Computed values

We ran MACE-MPA-0+D3(BJ) (machine-learned potential) on GaAlIn2P3As (Cm) (-1% biaxial strain in the (010) plane) and found that its average volume per atom is 23.3 Å³ per atom.